Simulation summary

Be12Fe (I4/mmm), neutral Fe_Be defect (12-fold site), in the beryllium-rich limit, using a cell of 52 atoms | DFT (PBEsol) | E_form 0.9 eV